| Formula | System | Theory | Remark | Magnetic moment within the Si(CH3)2's atomic spheres (at 72.18 fs) [μB] | Magnetic moment within the Si(CH3)2's atomic spheres (at 89.35 fs) [μB] | Magnetic moment within the Si(CH3)2's atomic spheres (at 116.35 fs) [μB] | Magnetic moment within the Si(CH3)2's atomic spheres (at 150.71 fs) [μB] | Magnetic moment within the Si(CH3)2's atomic spheres (at 189.79 fs) [μB] | Magnetic moment within the Si(CH3)2's atomic spheres (at 233.27 fs) [μB] |
|---|---|---|---|---|---|---|---|---|---|
| amorphous SiO2 with 4.1 Si-CH3 per nm² | recoil ejection of Si(CH3)2 from the surface, 15.83 eV center-of-mass recoil of Si(CH<sub>3</sub>)<sub>2</sub> along the outward normal, with its Si atom 2.64 Å below the highest atom and 2 Si-O bonds to the substrate, cell area 1.45 nm², T = 0 K, one trajectory | r2SCAN molecular dynamics | a learned potential made the glass | 0.00 | 0.10 | 0.00 | 0.00 | 0.00 | 0.00 |